Calculated properties

compound; space group; theory; result
orthorhombic CaMgGe; Pnma; HSE06; "computed smallest valence-to-conduction band separation at the same k-point 0.39 eV; computed band gap including spin-orbit coupling 0.27 eV; computed smallest direct gap including spin–orbit coupling (SOC) 0.37 eV"
tetragonal Rb5AuBr4; I4/mmm; r²SCAN+rVV10 shifted to the HSE06 gap; "energy at which direct absorption first reaches 1 per micrometre 3.44 eV; computed offset of the absorption onset above the band gap 0.00 eV; energy at which direct absorption first reaches 10 per micrometre 4.46 eV; linear absorption coefficient (direct transitions, 589 nm) 0.00 per μm; photovoltaic efficiency limit of a 0.5 μm film from direct optical transitions 1.5 %"
Sc2Ir5Sb; Pbam; r2SCAN; "absorption cross section per unit volume of a small sphere in water from 400 to 700 nm 8.2 μm²/μm³; absorption cross section per unit volume of a small sphere in water from 700 to 1350 nm 3.2 μm²/μm³"
rhombohedral Cs3SbF6; R3; r2SCAN; "energy above the hull (EAH) 49 meV atom⁻¹; cohesion energy 3.78 eV per atom; ρ_calc 4.48 g/cm3; heat of formation with spin-orbit effects included -2.788 eV per atom"
monoclinic Sc4GeSbTe2; P2/m; r2SCAN; "450 nm reflectance 37 %; 550 nm reflectance 39 %; 633 nm reflectance 43 %; 650 nm reflectance 43 %"
rhombohedral K4Y3PuSe8; R-3m; r²SCAN+rVV10 shifted to the HSE06 gap; "zero-frequency electronic refractive index 2.20; electronic contribution to the dielectric constant 4.83; refractive index at 589 nm 2.31; long-wavelength birefringence 0.136; birefringence at a wavelength of 589 nm 0.195; energy at which direct absorption first reaches 1 per micrometre 2.53 eV"
tetragonal Nb4VMo5; P4/mmm; r2SCAN; DOS(E_F) 0.58 per eV per atom
MgHf2Zr2; C2/c; r2SCAN; DOS(E_F) 0.97 per eV per atom